A Ga atom (bonded to 4 O at 1.81 to 1.86 Å) in amorphous InGaZnO4 (defect-free, quenched sample 8) was studied in LAK on r2SCAN geometries (remark: such values missed their lab check; a learned potential made the glass; the sign means little, as η is near 1), where its NQCC C_Q for Ga-71 equals -14.3 MHz.